Hf at an W site in a-W$_{50}$Si$_{20}$N$_{30}$ (mean of the per-site values) was studied in RPBE on r2SCAN geometries (remark: not checked against measurements; a learned potential made the glass; some hops end in hardly any well; sites were chosen for an easy hop of the host's atom), where its energy barrier for hopping into an adjacent W vacancy equals 0.79 eV.
Within PBEsol on r2SCAN geometries, Li at an W site in a-W$_{50}$Si$_{20}$N$_{30}$ (mean of the per-site values) (remark: not checked against measurements; a learned potential made the glass; other atoms move most in some hops; some hops end in hardly any well; only 2 sites gave a value; sites were chosen for an easy hop of the host's atom) is found to have an energy barrier for hopping into an adjacent W vacancy of 0.54 eV.
Nb at an W site in a-W$_{4}$N (mean of the per-site values) was studied in RPBE on r2SCAN geometries (remark: not checked against measurements; a learned potential made the glass; sites were chosen for an easy hop of the host's atom), where its energy barrier for hopping into an adjacent W vacancy equals 0.52 eV.
Au at an W site in a-W$_{50}$Si$_{20}$N$_{30}$ (mean of the per-site values) was studied in RPBE on r2SCAN geometries (remark: not checked against measurements; a learned potential made the glass; only 2 sites gave a value; sites were chosen for an easy hop of the host's atom), where its energy barrier for hopping into an adjacent W vacancy equals 0.42 eV.